First-principles data

compound & case & method & remark & result \\
\hline
c-[CCH(O)CH$_2$CH$_2$CHCH]* + O* → c-[CCH(O)CH$_2$CHCHCH]* + OH* on Ru(10$\bar{1}$1) & - & optB88-vdW//rev-vdW-DF2 & the same calculation in rev-vdW-DF2 missed its lab check & activation barrier from the separately adsorbed reactants 1.41 eV \\
a-InGaZnO$_4$ & Ga atom (bonded to 4 O; 3.97 Å from the defect) at an O vacancy (charge 0; the missing O was bonded to 2 In and 1 Ga; nearest metals In at 1.9 Å, In at 1.9 Å, Ga at 3.0 Å, In at 3.1 Å and Ga at 3.5 Å) & HSE06 on r2SCAN geometries & such values missed their lab check; a learned potential made the glass; the sign means little, as η is near 1 & quadrupole coupling C_Q of ⁷¹Ga -15.3 MHz \\
amorphous SiO$_2$ surface carrying 4.1 × 10¹⁴ OH/cm² & band of the antisymmetric C-H stretch of CH2 bonded to two C (mixed with the antisymmetric C-H stretch of CH2 bonded to C and Si; one mode per cell) at the reacting site after the step O-H* + Si(nPr)Cl3 → O-Si(nPr)Cl2* + HCl, 1.5 nm² supercell & rev-vdW-DF2 & one small patch, and a learned potential made the glass; the product may have lower forms & mean length of the stretching bonds 1.105 Å \\
hydroxylated m-HfO$_2$($\bar{1}$11) with 2.3 terminal and 2.3 bridging OH groups per nm² & band of the antisymmetric deformation of CH3 bonded to Si (6 modes per cell) at the reacting site after the step O-H* + SiMe3Cl → O-SiMe3* + HCl, 1.3 nm² supercell & r2SCAN+rVV10 & such values missed their lab check in r2SCAN+rVV10; the product may have lower forms & harmonic wavenumber (intensity-weighted mean) 1457 cm-1; harmonic wavenumber with D in place of H 1051 cm-1 \\